First-principles data

With DFT (PBEsol), we obtain for the (001) surface of IrO2 (P42/mnm) (4.8 Å film) a density of states within about 0.2 eV of the Fermi energy of 1.063 states/eV per atom. Calculations on a neutral B interstitial in rock-salt HfN (Fm-3m) (54-atom cell, Hf-rich) with r2SCAN+rVV10 (remark: doubtful: it includes the strain energy of another functional's geometry) yield an E_f of 3.56 eV. Calculations on a neutral O vacancy (site 4 of 6) in MgZn5O6 (P3m1) (36-atom cell, from the pure elements) with r2SCAN meta-GGA (remark: doubtful: it includes the strain energy of another functional's geometry) yield an E_f of 4.18 eV. Calculations on Ga3AlAs4 (Cm) with DFT (PBE) yield a theoretical max. energy gap near EF of 0.431 eV and a theoretical occupied-unoccupied gap of 0.431 eV. Experiment gives Ga0.75Al0.25As (alloy, F-43m) a band gap of 1.81 eV (film, 300 K, direct, reflectivity). With rSCAN, we obtain for Zr substituting for Hf in D023 HfAl3 (I4/mmm) (12.5% Zr) a density of states within about 0.4 eV of the Fermi energy of 0.250 states/eV per atom. With WC, we obtain for Mg4In8SbAs3 (Cm) (remark: doubtful) a density of states within about 0.4 eV of the Fermi energy of 0.289 states/eV per atom. Calculations on the (11-20) surface of GaInAsSb (P3m1) (film 8.7 angstroms in thickness) with HSE06 hybrid DFT yield an electron affinity (EA) of 3.72 eV. Calculations on a neutral oxygen vacancy defect (next to 3 Mg and 3 Zn) in Mg₃Zn₂O₅ (C2/m) (30-atom supercell, elemental reference states) with DFT-LDA yield an E_f of 5.69 eV.